When AuZn2GaPo4 in I-4 is calculated with r2SCAN+rVV10, the average volume per atom is 32.0 Å3/atom.

We ran r2SCAN+rVV10 on MnFeAu2 in Fm-3m and found that its enthalpy of formation is -0.07 eV/atom.